Calculations on LuScV2O8 in I-4 with r2SCAN (remark: doubtful) yield an electron effective mass m* of 2.88 m0.

Calculations on Li₂TeF₆ in P312, #149 with LDA yield an electron effective mass m* of 1.49 m0.

Calculations on Bi₃Sb₃S₂Te₇ in P1, #1 with mTASK yield an electron effective mass m* of 0.66 m0.

Calculations on a two-dimensional crystal of SrH₂S₂ in P3̄m1, #164 (1 layer thick) with r²SCAN+D4 (remark: doubtful) yield an electron effective mass m* of 0.78 m0.

Calculations on Ba4Au2S4BrCl in P2/m with LDA (remark: doubtful: the cells may differ in a second way, such as a distortion that only some of them made, so their differences needn't come from the stated change) yield an electron effective mass m* of 0.58 m0.

Calculations on CsHg₂TlTe₂Se₂ in C2, #5 with mTASK yield an electron effective mass m* of 0.57 m0.

Calculations on a two-dimensional crystal of PtTeSe₄ in P1̄, #2 (thickness of 3 layers) with r²SCAN+D3(BJ) yield an electron effective mass m* of 0.41 m0.

Experiment gives SiO2 (amorphous) an electron mass of 0.5 m_e (film, tunnelling effective mass, thermally grown thin oxide, Fowler-Nordheim tunnelling). Calculations on β-cristobalite silicon dioxide in Fd3̄m, #227 with PBEsol yield an electron effective mass m* of 0.59 m0.

With r2SCAN, we obtain for RaBiO2I in Cmcm an electron effective mass m* of 0.61 m0.

With MVS, we obtain for thortveitite-type cadmium pyrovanadate an electron effective mass m* of 1.60 m0.

With HISS, we obtain for Rb₃K₂CuAs₂ in R3̄m, #166 an electron effective mass m* of 0.21 m0.

Calculations on silver zinc phosphate in I4̄, #82 with WC yield an electron effective mass m* of 0.41 m0.

Calculations on Al₅GaP₄As₂ in Cm, #8 with MVS (remark: doubtful) yield an electron effective mass m* of 0.33 m0.

Calculations on Mg2Zn3CdSe4Te2 in Cm with r2SCAN yield an electron effective mass m* of 0.15 m0.

With r2SCAN, we obtain for K₂CdSnS₄ in I4̄, #82 an electron effective mass m* of 0.37 m0.

With rMS-RPBEl, we obtain for YScAl₂O₆ in Pmn2₁, #31 (remark: doubtful) an electron effective mass m* of 5.62 m0.